Calculated properties

In the lab, the (110) surface of AlSb (F-43m) shows an ionisation energy of 5.22 eV (single crystal, (110) face, 2e+17 carriers per cm³, 300 K, p-type, photoemission threshold). SCAN gives the aluminium antimonide(110) surface (F-43m) (d_slab = 8.8 Å) an E_vac − E_VBM of 5.09 eV.
PBE+D3(BJ) predicts that a two-dimensional (2D) nanosheet of indium(II) telluride (R3m) (2 monolayers) has an E_vac − E_VBM of 5.04 eV.
DFT (PBE) gives a (10-10) surface slab of zinc(II) oxide (thickness ≈ 11 Å, Mg substituted for the outermost Zn) an E_vac − E_VBM of 5.10 eV.
DFT (LDA) predicts that the antifluorite dilithium telluride(111) surface (Fm-3m) (d_slab = 3.7 Å) has an E_vac − E_VBM of 5.12 eV.